DFT results

Calculations on substitutional Mn on the W site in WMoSi$_{4}$ (Imma) (16.7% Mn) with PBEsol yield an a of 4.504 Å, a b-axis lattice constant of 7.786 Å, a lattice constant c of 9.014 Å, a ⟨d$_{NN}$⟩ (dopant site, 10-fold coordination) of 2.562 Å and a volumetric strain based on volume per atom of -1.085 %.
Calculations on a neutral Pd vacancy in PdHf2 (Fm-3m) (24-atom cell, Hf-rich) with r²SCAN+D3(BJ) yield a formation enthalpy of 2.94 eV.
Calculations on a neutral In vacancy (site 2 of 2) in InS (P-6m2) (under +3% of biaxial strain in the (0001) plane, 32-atom cell, In-rich) with PBE+D3 (remark: doubtful: it includes the strain energy of another functional's geometry) yield a formation enthalpy of 2.81 eV.
With rev-vdW-DF2, we obtain for a neutral oxygen vacancy (V_O) (site 2 of 2) in NiPO3 (C2/m) (30-atom supercell, elemental reference states) (remark: not the ground state) a formation enthalpy of 2.11 eV.
With PBEsol, we obtain for the (110) surface of B2 CoFe (Pm-3m) (5.9 Å film) (remark: doubtful) a spin polarization near the Fermi level of -51.46 %.
With BLYP, we obtain for a neutral native As interstitial in CaMgZn$_{4}$As$_{4}$ (P$\bar{1}$) (30-atom cell) (remark: doubtful) a net spin magnetisation per cell of 0.349 μB and a maximum local spin moment of 0.091 μB.
Calculations on a (010)-oriented surface of iron tetraboride (Pnnm) (10.5 Å film) with PBEsol (remark: doubtful) yield a specific surface energy of 3.83 J/m2.
With PBEsol, we obtain for a (100)-oriented surface of W$_{2}$Co$_{2}$CSe (Pmn2$_{1}$) (5.7 Å film) a specific surface energy of 1.71 J/m2.
With LDA, we obtain for the (001) surface of MnGe (P213) (4.6 Å film) a density of states within about 0.2 eV of the Fermi energy of 0.717 states/eV per atom, a spin polarization near the Fermi level of -16.38 % and a maximum local spin moment of 2.453 μB.
Calculations on a (001)-oriented surface of tetragonal scheelite bismuth orthovanadate (8.7 Å film) with HSE03 yield a conduction band minimum below the vacuum level of 5.00 eV.
With PET-MAD-S 1.6 (machine-learned potential), we obtain for a (111)-oriented surface of cesium hexachlorotellurate (Fm$\bar{3}$m) (11.6 Å film) a specific surface energy of 0.09 J/m2.
Calculations on Hf$_{4}$Ni$_{4}$Si$_{3}$Ge (P$\bar{4}$3m) with MACE-MPA-0 (machine-learned potential) yield a cell volume per atom of 16.2 Å3/atom.